{"formula": "gaseous ZnMePh", "case": "name: methyl(phenyl)zinc", "xc": "ωB97M-V//ωB97X-D3(BJ)", "remark": "not checked against measurements; the ion is at best metastable", "adiabatic electron affinity E_ea [eV]": -0.31, "negative-ion vertical detachment energy [eV]": 0.46}
{"formula": "gaseous HfF3(PMe3)", "case": "name: trifluoro(trimethylphosphine)hafnium", "xc": "ωB97M-V//ωB97X-D3(BJ)", "remark": "not checked against measurements", "adiabatic electron affinity E_ea [eV]": 0.39}
{"formula": "gaseous CH3CH2CH2CHNH2", "xc": "ωB97M-V//ωB97X-D3(BJ)", "remark": "not checked against measurements; the ion is at best metastable", "adiabatic electron affinity E_ea [eV]": -0.33}
{"formula": "gaseous CH3CHCCCH2CH3", "xc": "ωB97M-V//ωB97X-D3(BJ)", "remark": "not checked against measurements", "adiabatic electron affinity E_ea [eV]": 0.61}
{"formula": "gaseous ZnEt2(NH3)", "case": "name: amminediethylzinc", "xc": "PBE0-D3(BJ)//ωB97X-D3(BJ)", "remark": "not checked against measurements; more diffuse functions might bind the anion more; the ion is at best metastable; a dipole-bound anion wouldn't show in this basis", "adiabatic EA with the anion optimized to a complex of weakly interacting fragments [eV]": -0.49}
{"formula": "gaseous WOBr", "case": "name: bromooxotungsten", "xc": "ωB97M-V//ωB97X-D3(BJ)", "remark": "not checked against measurements; a ground state's spin is unsure", "adiabatic electron affinity E_ea [eV]": 1.99, "negative-ion vertical detachment energy [eV]": 2.12}
{"formula": "gaseous IrMeF", "case": "name: fluoro(methyl)iridium", "xc": "B2GP-PLYP-D3(BJ)//ωB97X-D3(BJ)", "remark": "not checked against measurements; includes a large, rough spin-orbit shift; a ground state's spin is unsure", "adiabatic EA (anion rearranges during geometry optimization) [eV]": 2.52}
{"formula": "gaseous CH2CCN", "xc": "ωB97M-V//ωB97X-D3(BJ)", "remark": "not checked against measurements", "adiabatic electron affinity E_ea [eV]": 1.99}
{"formula": "gaseous Te(vinyl)2", "case": "name: divinyltellurium", "xc": "B2GP-PLYP-D3(BJ)//ωB97X-D3(BJ)", "remark": "not checked against measurements; the ion is at best metastable", "adiabatic electron affinity E_ea [eV]": -0.33, "negative-ion vertical detachment energy [eV]": 1.04}
{"formula": "gaseous AsClBr", "case": "name: bromochloroarsenic", "xc": "CCSD(T)//ωB97X-D3(BJ)", "remark": "not checked against measurements; a ground state's spin is unsure", "adiabatic electron affinity E_ea [eV]": 1.87, "negative-ion vertical detachment energy [eV]": 1.98}
{"formula": "gaseous HCOOMe", "case": "name: methyl formate", "xc": "ωB97M-V//ωB97X-D3(BJ)", "remark": "not checked against measurements; the ion is at best metastable", "adiabatic EA with the anion optimized to a complex of weakly interacting fragments [eV]": -0.21, "vertical detachment energy (VDE) of the anion as a loosely bound fragment complex [eV]": 3.98}
{"formula": "gaseous RuCpCl", "case": "name: chloro(cyclopentadienyl)ruthenium", "xc": "CCSD(T)//ωB97X-D3(BJ)", "remark": "not checked against measurements; a ground state's spin is unsure", "adiabatic electron affinity E_ea [eV]": 0.80, "negative-ion vertical detachment energy [eV]": 0.89}
{"formula": "gaseous Sn(SiMe3)Cl2", "case": "name: dichloro(trimethylsilyl)tin", "xc": "ωB97M-V//ωB97X-D3(BJ)", "remark": "not checked against measurements", "adiabatic electron affinity E_ea [eV]": 2.80}
{"formula": "gaseous OtBu", "case": "name: tert-butoxyl radical", "xc": "CCSD(T)//ωB97X-D3(BJ)", "adiabatic electron affinity E_ea [eV]": 1.89}
{"formula": "gaseous Zr(NHMe)(OMe)3", "case": "name: trimethoxo(methylamido)zirconium", "xc": "B2GP-PLYP-D3(BJ)//ωB97X-D3(BJ)", "remark": "not checked against measurements; the ion is at best metastable", "adiabatic electron affinity E_ea [eV]": -0.51, "negative-ion vertical detachment energy [eV]": 0.52}
{"formula": "gaseous ZrEtCl2", "case": "name: dichloro(ethyl)zirconium", "xc": "r2SCAN-D4//ωB97X-D3(BJ)", "remark": "not checked against measurements; a ground state's spin is unsure", "adiabatic EA (anion rearranges during geometry optimization) [eV]": 0.90, "vertical detachment energy of the rearranged anion [eV]": 1.06}
{"formula": "gaseous InCl2(PMe3)", "case": "name: dichloro(trimethylphosphine)indium", "xc": "ωB97M-V//ωB97X-D3(BJ)", "remark": "not checked against measurements", "adiabatic electron affinity E_ea [eV]": 2.56}
{"formula": "gaseous InEt", "case": "name: ethylindium", "xc": "B2GP-PLYP-D3(BJ)//ωB97X-D3(BJ)", "remark": "not checked against measurements; more diffuse functions might bind the anion more", "adiabatic electron affinity E_ea [eV]": 0.17, "negative-ion vertical detachment energy [eV]": 0.15}
{"formula": "gaseous SiHFClI", "case": "name: chlorofluoroiodosilane", "xc": "B2GP-PLYP-D3(BJ)//ωB97X-D3(BJ)", "remark": "not checked against measurements", "adiabatic electron affinity E_ea [eV]": 0.74, "negative-ion vertical detachment energy [eV]": 2.54}
{"formula": "gaseous AsI2", "case": "name: arsenic diiodide", "xc": "CCSD(T)//ωB97X-D3(BJ)", "remark": "not checked against measurements; a ground state's spin is unsure", "adiabatic electron affinity E_ea [eV]": 2.13}
{"formula": "gaseous GaMe2(OAc)", "case": "name: (acetato)dimethylgallium", "xc": "PBE0-D3(BJ)//ωB97X-D3(BJ)", "remark": "not checked against measurements; the ion is at best metastable", "adiabatic EA (anion rearranges during geometry optimization) [eV]": -0.12, "vertical detachment energy of the rearranged anion [eV]": 1.75}
{"formula": "gaseous Mo(EtCp)2H2", "case": "name: bis(ethylcyclopentadienyl)dihydridomolybdenum", "xc": "ωB97M-V//ωB97X-D3(BJ)", "remark": "not checked against measurements; the ion is at best metastable", "adiabatic electron affinity E_ea [eV]": -0.50, "negative-ion vertical detachment energy [eV]": 0.67}
{"formula": "gaseous Ni(PF3)4", "case": "name: tetrakis(trifluorophosphine)nickel", "xc": "r2SCAN-D4//ωB97X-D3(BJ)", "remark": "not checked against measurements", "adiabatic electron affinity E_ea [eV]": 0.82, "negative-ion vertical detachment energy [eV]": 3.30}
{"formula": "gaseous ZnEt(OH)", "case": "name: ethyl(hydroxo)zinc", "xc": "CCSD(T)//ωB97X-D3(BJ)", "remark": "not checked against measurements; the ion is at best metastable", "adiabatic electron affinity E_ea [eV]": -0.21, "negative-ion vertical detachment energy [eV]": 0.41}
{"formula": "gaseous SiH3(NSi2H6)", "case": "name: trisilylamine (TSA)", "xc": "B2GP-PLYP-D3(BJ)//ωB97X-D3(BJ)", "remark": "not checked against measurements; the ion is at best metastable", "adiabatic electron affinity E_ea [eV]": -0.87, "negative-ion vertical detachment energy [eV]": 0.96}
{"formula": "gaseous AsH(OEt)", "case": "name: ethoxohydridoarsenic", "xc": "ωB97M-V//ωB97X-D3(BJ)", "remark": "not checked against measurements", "adiabatic electron affinity E_ea [eV]": 1.04}
{"formula": "gaseous As4", "case": "name: tetraarsenic", "xc": "r2SCAN-D4//ωB97X-D3(BJ)", "remark": "not checked against measurements", "adiabatic electron affinity E_ea [eV]": 0.44, "negative-ion vertical detachment energy [eV]": 1.37}
{"formula": "gaseous ZrCl3(CO)", "case": "name: carbonyltrichlorozirconium", "xc": "ωB97M-V//ωB97X-D3(BJ)", "remark": "not checked against measurements", "adiabatic electron affinity E_ea [eV]": 2.40}
{"formula": "gaseous Zr(OMe)3(NH3)", "case": "name: amminetrimethoxozirconium", "xc": "ωB97M-V//ωB97X-D3(BJ)", "remark": "not checked against measurements; spin-contaminated", "adiabatic electron affinity E_ea [eV]": 0.03}
{"formula": "gaseous Ni(C2Me2)(CO)2", "case": "name: (2-butyne)dicarbonylnickel", "xc": "B2GP-PLYP-D3(BJ)//ωB97X-D3(BJ)", "remark": "not checked against measurements; more diffuse functions might bind the anion more; the ion is at best metastable", "adiabatic electron affinity E_ea [eV]": -0.26, "negative-ion vertical detachment energy [eV]": -0.18}
{"formula": "gaseous SiHFBrI", "case": "name: bromofluoroiodosilane", "xc": "CCSD(T)//ωB97X-D3(BJ)", "remark": "not checked against measurements", "adiabatic electron affinity E_ea [eV]": 0.89, "negative-ion vertical detachment energy [eV]": 2.53}
{"formula": "gaseous SiH2BrI", "case": "name: bromoiodosilane", "xc": "r2SCAN-D4//ωB97X-D3(BJ)", "remark": "not checked against measurements", "adiabatic electron affinity E_ea [eV]": 1.13, "negative-ion vertical detachment energy [eV]": 2.62}